Computed values

| Formula | Symmetry | Method | Remark | Result |
|---|---|---|---|---|
| ordered Cs0.8Rb0.2H | R-3m | HSE06 hybrid DFT | - | calculated least direct gap 3.28 eV; calculated band gap with spin-orbit coupling 3.28 eV |
| CsPaMoO6 | Imma | r2SCAN meta-GGA | - | calculated least direct gap 1.78 eV; calculated band gap with spin-orbit coupling 1.59 eV |
| Ac2O2Te | I4/mmm | HSE06 hybrid DFT | - | calculated least direct gap 3.07 eV; calculated band gap with spin-orbit coupling 2.63 eV; calculated least direct gap with spin-orbit coupling 2.69 eV |
| ordered K0.5Li0.5PbBr3 | R3 | HSE06 hybrid DFT | - | calculated least direct gap 3.74 eV; calculated band gap with spin-orbit coupling 2.64 eV; calculated least direct gap with spin-orbit coupling 2.67 eV |
| Ba3Ge2As4 | C2/c | HSE06 hybrid DFT | - | calculated least direct gap 0.35 eV; calculated band gap with spin-orbit coupling 0.32 eV; calculated least direct gap with spin-orbit coupling 0.34 eV |
| Rb3BaMg2F9 | P-3m1 | HSE06 hybrid DFT | - | calculated least direct gap 8.25 eV; calculated band gap with spin-orbit coupling 8.23 eV |
| C8H6CdCl2N4 | Cmcm | HSE06 hybrid DFT | - | calculated least direct gap 3.24 eV; calculated band gap with spin-orbit coupling 3.21 eV |
| Cs2CdSn | Cmcm | HSE06 hybrid DFT | - | calculated least direct gap 0.63 eV; calculated band gap with spin-orbit coupling 0.64 eV; calculated least direct gap with spin-orbit coupling 0.64 eV |
| K2Co(SeO3)2 | C2/m | HSE06 hybrid DFT | - | calculated least direct gap 4.86 eV |
| RbBi(SCN)4 | P21212 | HSE06 hybrid DFT | - | calculated least direct gap 3.66 eV; calculated band gap with spin-orbit coupling 2.79 eV; calculated least direct gap with spin-orbit coupling 2.91 eV |
| Tl2PmDyS4 | P2/m | HSE06 hybrid DFT | 4f levels left out | calculated least direct gap 2.26 eV; calculated band gap with spin-orbit coupling 2.04 eV; calculated least direct gap with spin-orbit coupling 2.24 eV |
| LiBa3NbO6 | R-3c | HSE06 hybrid DFT | - | calculated least direct gap 4.57 eV; calculated band gap with spin-orbit coupling 4.57 eV |
| RaHgF5 | Immm | HSE06 hybrid DFT | - | calculated least direct gap 1.24 eV |
| C34H30N4S2 | P-1 | HSE06 hybrid DFT | - | calculated least direct gap 1.29 eV; calculated band gap with spin-orbit coupling 0.81 eV |
| RbBi2Cl7 | Cmmm | HSE06 hybrid DFT | - | calculated least direct gap 2.95 eV; calculated band gap with spin-orbit coupling 2.04 eV; calculated least direct gap with spin-orbit coupling 2.12 eV |
| Ac2MgIrO6 | P2_1/c | HSE06 hybrid DFT | - | calculated least direct gap 1.38 eV |